Simulation summary

r2SCAN run on famatinite-type AsCu3Se4, boron incorporated on the copper sublattice (site 1 of 2), 1 in 12 finished: substitution energy = 0.80 eV
r2SCAN run on B2 Ir1 Ni3 (C2/m) finished: shortest distance between two atoms = 2.043 Å